Calculated properties

dicobalt hexacarbonyl tert-butylacetylene adsorbed on fluorinated rutile TiO2(110), with 5.2 terminal F and 5.2 bridging F per nm² (coverage 0.65 per nm², intact) was studied in r²SCAN+rVV10 (remark: the gap nearly closes, so it's sensitive to the cell and method; the surface is metastable, as it has a lower form), where its shortest nonbonded distance from adsorbate H to surface Ti equals 3.15 Å, its largest change in Co-C bond length on adsorption equals 0.080 Å, its largest change in Co-Co bond length on adsorption equals -0.061 Å and its largest change in C-C bond length on adsorption equals -0.020 Å.